First-principles data

Within r2SCAN, Al1 Ru1 Ti1 [#51] (2 + 2 superlattice) is found to have a ΔE_f of -0.51 eV/atom. Au2 Fe1 Ga4 Re1 [#25] (1 + 1 superlattice) was studied in r2SCAN (remark: doubtful), where its ΔE_f equals 0.01 eV/atom. Within PBEsol, Co2 Ni1 Pd1 Si4 [#1] (2 + 2 superlattice) is found to have a ΔE_f of -0.57 eV/atom. ordered Ba0.5Ca0.5Ag2 [#47] (1 + 1 superlattice) was studied in PBEsol, where its ΔE_f equals -0.21 eV/atom. Cu1 In1 S1 Se1 [#25] (3 + 3 superlattice) was studied in HSE06, where its ΔE_f equals -0.61 eV/atom. Within PET-OMat-S (machine-learned potential), KGaS2 [C2] is found to have a ΔE_f of -1.01 eV/atom. Within SCAN, Al3 Bi1 Te2 [#139] (remark: doubtful: it includes the strain energy of another functional's geometry) is found to have a ΔE_f of -0.10 eV/atom. yttrium disulfide [#71] was studied in r2SCAN, where its ΔE_f equals -2.00 eV/atom. Pt10SnPb [Pmma] (2 + 2 superlattice) was studied in PET-OMat-S (machine-learned potential), where its ΔE_f equals -0.12 eV/atom. Within HSE06, indium(I) selenide [#166] is found to have a ΔE_f of -0.32 eV/atom. Within PBEsol, Fe2 Ga1 Ti1 [#123] is found to have a ΔE_f of -0.37 eV/atom. Ag1 Au1 Hf1 Hg1 Li2 [#6] (1 + 1 superlattice) was studied in TM (remark: doubtful: it includes the strain energy of another functional's geometry), where its ΔE_f equals -0.12 eV/atom. Within PBEsol, In1 Nb2 Pd1 V2 [#35] (2 + 2 superlattice) is found to have a ΔE_f of -0.14 eV/atom. In2 Ni1 Pd1 Pt2 Y2 [#156] (1 + 1 superlattice) was studied in r2SCAN, where its ΔE_f equals -0.88 eV/atom. ordered NbTaAl0.5Ga0.5 [#187] (1 + 1 superlattice) was studied in vdW-DF-cx (remark: doubtful: it includes the strain energy of another functional's geometry), where its ΔE_f equals -0.16 eV/atom. Within rVV10, TaNbSe2S2 [Cm] (1 + 1 superlattice) is found to have a ΔE_f of -0.94 eV/atom.